DFT results

## hydroxylated (101) face of α-cristobalite SiO₂ with 4.9 OH nm⁻² present as single silanols, band of the Hf-O stretch of OH bonded to Hf (one mode per cell) at the reacting site after the step O-Hf(NEtMe)(OH)2* + H2O → O-Hf(OH)3* + HNEtMe (earlier: Hf(NEtMe)4 binds at O-H and loses NEtMe as HNEtMe, then H2O replaces the grafted group's NEtMe with OH, releasing HNEtMe (twice)), 1.6 nm² cell
DFT-PBEsol results
remark: not checked against measurements; the product may have lower forms
IR band intensity per simulation cell (electric field along the surface normal): 68 km/mol

## bare beta-Si₃N₄ (0001), band of the rock of CH3 bonded to Si (the 2nd highest in wavenumber of 3 such; 3 modes per cell) at the reacting site after the step SiMe3(NMe2) → SiMe3* + NMe2*, 1.5 nm² cell
rev-vdW-DF2 results
remark: not checked against measurements; the product may have lower forms
IR band intensity per simulation cell (electric field along the surface normal): 35 km/mol

## hydroxylated α-Al₂O₃(0001) with a bridging OH density of 15.3 nm⁻², band of the antisymmetric Si-C stretch of CH3 bonded to Si (mixed with the Al-O stretch of OH bonded to two Al; rock of CH3 bonded to Si; 2 modes per cell) at the reacting site before the step O-SiMe3* + ZnEt2 → O-ZnEt* + SiMe3Et (earlier: SiMe3(NMe2) binds at O-H and loses NMe2 as HNMe2), 1.4 nm² cell
DFT-PBEsol results
remark: not checked against measurements; rough, from few k-points
infrared intensity per cell, sum of the two in-plane polarizations: 48 km/mol

## otherwise H-passivated Si(001)-(2×1) surface, band of the symmetric Ge-H stretch of GeH3 bonded to Ge (one mode per cell) at the reacting site after the step Ge2H6(g) → GeH3* + GeH3* (at the two atoms of one dimer (bare Si and bare Ge)), 2.4 nm² cell
DFT-PBEsol results
remark: not checked against measurements; the product may have lower forms; rough, from few k-points
infrared intensity per cell, sum of the two in-plane polarizations: 34 km/mol

## amorphous InGaZnO₄ surface model (OH coverage = 6.9 nm⁻²), band of the Hf-O stretch of O bonded to Hf and two Zn (mixed with the symmetric Zn-O stretch of O bonded to Hf and two Zn; one mode per cell) at the reacting site after the step O-H* + O-HfCl3* → (O)2HfCl2* + HCl (earlier: HfCl4 binds at O-H and loses Cl as HCl), 1.2 nm² cell
DFT-PBEsol results
remark: not checked against measurements; one small patch, and a learned potential made the glass; the product may have lower forms; rough, from few k-points
infrared intensity per cell, sum of the two in-plane polarizations: 450 km/mol

## bare monoclinic HfO2(-111), band of the symmetric N-C stretch of CH3 bonded to N (mixed with the Si-O stretch of O bonded to two Hf and Si; the higher in wavenumber of 2 such; one mode per cell) at the reacting site after the step SiMe2(NMe2)2 → SiMe2(NMe2)* + NMe2*, 1.3 nm² cell
rev-vdW-DF2 results
remark: not checked against measurements; the product may have lower forms
IR band intensity per simulation cell (electric field along the surface normal): 84 km/mol